Computed values

When a neutral Ni vacancy defect in cubic Ni$_2$ZnGe (space group #225) (32-atom cell, from the pure elements) is calculated with LDA (remark: doubtful: it includes the strain energy of another functional's geometry), the E$_f$ is 0.49 eV.
We ran WC on Zn on the Ga site (site 3 of 5) in monoclinic Ga$_5$AlN$_6$ (space group #8) (20% Zn) and found that its theoretical largest energy gap near the Fermi level is 1.733 eV and its theoretical energy gap between occupied and unoccupied states is 0.000 eV.